Computed values

According to DFT (PBE), LiAl5S8 (F-43m) has a bulk modulus of 76 GPa. According to DFT (r2SCAN), In2GaAlSe6 (P-6m2) has a bulk modulus of 66 GPa. According to DFT (PBE), CdSc$_{2}$S$_{4}$ (#82) has a bulk modulus of 23 GPa. At the PET-OMat-S (machine-learned potential) level, YSc$_{4}$InN$_{6}$ (#8) shows a bulk modulus of 179 GPa. According to PBE+D3(BJ), ReSSe (#186) has a bulk modulus of 56 GPa. At the DFT (PBE) level, MgCdZnO$_{3}$ (#44) shows a bulk modulus of 111 GPa. At the PET-OMat-S+D3(BJ) (machine-learned potential) level, Ga$_{4}$Al$_{2}$P$_{3}$As$_{3}$ (#156) shows a bulk modulus of 74 GPa. According to DFT (PBEsol), cubic HfO2 (Fm-3m) has a bulk modulus of 265 GPa. Measurements on HfO2 (PbCl2 type, Pnma) find a bulk modulus of 340 GPa. According to vdW-DF2, Li$_{3}$Ag (#225) has a bulk modulus of 32 GPa. At the rVV10 level, WMoTe$_{4}$ (#187) shows a bulk modulus of 40 GPa. According to DFT (PBEsol), copper (#225) has a bulk modulus of 166 GPa. Experiment gives Cu (Fm-3m) a bulk modulus of 137.8 GPa. At the PET-OMat-S (machine-learned potential) level, MgAg$_{5}$P (#123) shows a bulk modulus of 76 GPa. At the SevenNet-0 (machine-learned potential) level, NaLiTa$_{2}$O$_{6}$ (#65) shows a bulk modulus of 139 GPa. According to GFN1-xTB (tight binding), wurtzite aluminum arsenide has a bulk modulus of 67 GPa. In the lab, AlAs (zincblende, F-43m) shows a bulk modulus of 74 GPa. At the r2SCAN+D4 level, zinc-blende aluminum phosphide (#216) (lattice fixed to that of GaP) shows a bulk modulus of 99 GPa. Experimentally, unstrained AlP (F-43m) has a bulk modulus of 95 GPa. At the CHGNet 0.3.0 (machine-learned potential) level, Ca$_{2}$TiGeO$_{6}$ (#123) shows a bulk modulus of 186 GPa.